Simulation summary

| crystal | case | method | remark | log10 of the rate constant of molecular desorption in s⁻¹ (150 °C) |
|---|---|---|---|---|
| clean (100)-oriented TiN surface | dicarbonyl(cyclopentadienyl)(ethyl)ruthenium adsorbed on a full inhibitor layer of acetylacetone (enol) (bound by Hacac → C5H7O2* + ½ H2; 3.4 per nm²), 1.78 nm² cell | transition-state theory on r2SCAN+rVV10 | not checked against measurements; its electronic state is in doubt; with estimated vibrations | 12.8 |